Compound & Case & Functional & Remark & Result \\
\hline
rutile GeO$_{2}$ (P42/mnm) doped with F on 2.08% of the O sites (1.5×10²¹ cm⁻³) & neutral dopants in a periodic supercell, undoped r2SCAN lattice parameters, without SOC & LAK on r2SCAN geometries & not checked against measurements & band velocity renormalization v/v$_{undoped}$ at the Fermi surface (corrected for Brillouin-zone folding) 0.99; Bloch character of the unfolded band at the Fermi energy 97 %; F band character at E$_{F}$ 1.0 %; host band weight on the substitution site before doping (at the Fermi surface) 0.9 % \\
InSb (F-43m) with Si on 1.56% of the In sites (2.3×10²⁰ cm⁻³) & periodic array of neutral dopants, at the undoped r2SCAN+rVV10 lattice, no spin-orbit coupling & TASK on r2SCAN geometries & not checked against measurements & band velocity renormalization v/v$_{undoped}$ at the Fermi surface (corrected for Brillouin-zone folding) 0.99; Bloch character of the unfolded band at the Fermi energy 95 %; Si band character at E$_{F}$ 2.8 %; host band weight on the substitution site before doping (at the Fermi surface) 0.7 % \\
InAlP$_{2}$ (P-4m2) at a substitutional Si doping level of 1.4×10²¹/cm³ (12.5% of In positions) & atomically ordered alloy, neutral dopants on a regular lattice, r2SCAN cell of the dopant-free crystal, SOC off & TASK on r2SCAN geometries & not checked against measurements; the band is ill-defined at some k-points & band velocity renormalization v/v$_{undoped}$ at the Fermi surface (corrected for Brillouin-zone folding) 0.99; Bloch character of the unfolded band at the Fermi energy 85 %; Si band character at E$_{F}$ 9.3 %; host band weight on the substitution site before doping (at the Fermi surface) 5.4 % \\
BP (F-43m) with Ge on 6.25% of the P sites (2.7×10²¹ cm⁻³) & periodic array of neutral dopants, at the undoped r2SCAN lattice, no spin-orbit coupling & LAK on r2SCAN geometries & not checked against measurements & band velocity renormalization v/v$_{undoped}$ at the Fermi surface (corrected for Brillouin-zone folding) 0.97; Bloch character of the unfolded band at the Fermi energy 74 %; Ge band character at E$_{F}$ 12 %; host band weight on the substitution site before doping (at the Fermi surface) 3.6 % \\